Computed values

compound; case; method; remark; dissociation energy at 0 K [eV]
gas-phase dissociation Nb(tBu)Cl4⁺ (in loosely held pieces) → Nb(tBu)Cl3 + Cl⁺; -; ωB97M-V//ωB97X-D3(BJ); not checked against measurements; 8.41
gas-phase dissociation VHEt3⁺ (rearranged) → VHEt2 + C2H5⁺; -; ωB97M-V//ωB97X-D3(BJ); not checked against measurements; 4.17
gas-phase dissociation Ge(MeCp)2⁺ (rearranged) → Ge(MeCp)⁺ + MeCp; -; ωB97M-V//ωB97X-D3(BJ); not checked against measurements; 0.66
the gas-phase dissociation PtCl2(tmeda)⁻ (in loosely held pieces) → PtCl2⁻ + tmeda; tmeda: tetramethylethylenediamine; ωB97M-V//ωB97X-D3(BJ); not checked against measurements; 0.39
gas-phase dissociation Sn(OH)(iPr-amd)⁻ → Sn(iPr-amd)⁻ + OH; iPr-amd: N,N'-diisopropylacetamidinato; ωB97M-V//ωB97X-D3(BJ); "not checked against measurements; the ion is at best metastable; a dipole-bound anion wouldn't show in this basis"; 3.75
gas-phase dissociation MgCp(OSiMe3)⁺ (rearranged) → Mg(OSiMe3)⁺ (rearranged) + Cp; -; ωB97M-V//ωB97X-D3(BJ); not checked against measurements; 1.99
gas-phase dissociation Sb(NEtMe)2(OH)⁻ → Sb(NEtMe)(OH) + NEtMe⁻; -; ωB97M-V//ωB97X-D3(BJ); "not checked against measurements; the ion is at best metastable"; 1.75
gas-phase dissociation AlH2(NMe2)⁺ → AlH2 + NMe2⁺ (rearranged); -; ωB97M-V//ωB97X-D3(BJ); not checked against measurements; 1.77
gas-phase dissociation Rh(iPr-amd)(C2H4)⁺ → Rh(iPr-amd)⁺ + C2H4; iPr-amd: N,N'-diisopropylacetamidinato; ωB97M-V//ωB97X-D3(BJ); not checked against measurements; 1.57
gas-phase dissociation ZrPh(OMe)3⁺ (rearranged) → ZrPh(OMe)2 + OCH3⁺ (rearranged); -; ωB97M-V//ωB97X-D3(BJ); not checked against measurements; 4.57
gas-phase dissociation YCl3(PMe3)⁻ → YCl3⁻ + PMe3; -; ωB97M-V//ωB97X-D3(BJ); not checked against measurements; 0.55
gas-phase dissociation Se(NH2)(NHtBu)⁺ → Se(NH2)⁺ + NHtBu; -; ωB97M-V//ωB97X-D3(BJ); "not checked against measurements; spin-contaminated; the ion is at best metastable"; 3.28
gas-phase dissociation LaH(tBu)2⁻ (rearranged) → La(tBu)2⁻ (rearranged) + H; -; ωB97M-V//ωB97X-D3(BJ); not checked against measurements; 2.84
gas-phase dissociation SbCl3(NMe3)⁻ → SbCl2(NMe3) + Cl⁻; -; ωB97M-V//ωB97X-D3(BJ); not checked against measurements; 1.44
gas-phase dissociation CuCl(NCMe)⁻ (rearranged) → Cu(NCMe) + Cl⁻; NCMe: acetonitrile; ωB97M-V//ωB97X-D3(BJ); "not checked against measurements; the ion may have a lower form"; 2.01
gas-phase dissociation ScCl3(NMe3)⁺ (in loosely held pieces) → ScCl3 + NMe3⁺; -; ωB97M-V//ωB97X-D3(BJ); not checked against measurements; 0.35
gas-phase dissociation TaCl3(OiPr)2⁻ → TaCl3(OiPr) + OiPr⁻; -; ωB97M-V//ωB97X-D3(BJ); not checked against measurements; 4.21
gas-phase dissociation Mo(CO)5(NMe3)⁻ (in loosely held pieces) → Mo(CO)4(NMe3)⁻ + CO; -; ωB97M-V//ωB97X-D3(BJ); not checked against measurements; 1.09
gas-phase dissociation Ga(NH2)(NHtBu)2⁺ → Ga(NH2)(NHtBu) + NHtBu⁺ (rearranged); -; ωB97M-V//ωB97X-D3(BJ); not checked against measurements; 0.89
gas-phase dissociation SnH2(NMe2)⁺ → SnH2 + NMe2⁺ (rearranged); -; ωB97M-V//ωB97X-D3(BJ); not checked against measurements; 0.66
the gas-phase dissociation La(NH2)(NMe2)2⁺ → La(NH2)(NMe2)⁺ + NMe2; -; ωB97M-V//ωB97X-D3(BJ); not checked against measurements; 1.49
gas-phase dissociation As(NH2)(OtBu)2⁺ → As(OtBu)2 + NH2⁺; -; ωB97M-V//ωB97X-D3(BJ); not checked against measurements; 6.05
the gas-phase dissociation Pt(CO)2(NCMe)⁺ (rearranged) → Pt(CO)2⁺ + MeCN; NCMe: acetonitrile; ωB97M-V//ωB97X-D3(BJ); not checked against measurements; 1.97
gas-phase dissociation MnCp(CO)(PH3)⁺ → Mn(CO)(PH3)⁺ + Cp; -; ωB97M-V//ωB97X-D3(BJ); "not checked against measurements; a ground state's spin is unsure"; 3.33